DFT results

Al5N2P3 (R3m); HSE06 hybrid DFT; mean atomic volume 16 Å3/atom